Calculated properties

In2O3 (Ia-3) at a substitutional Nb doping level of 1.9×10²¹/cm³ (6.25% of In positions), neutral dopant in a periodic supercell, site coordinated by 6 O, undoped r2SCAN lattice parameters, site symmetry 2, without SOC | TASK on r2SCAN geometries (remark: not checked against measurements; another form is close in energy, and other methods may prefer it) | share of the conduction band edge on Nb 1.0 % | spin splitting of the conduction band edge (minority minus majority) 0.048 eV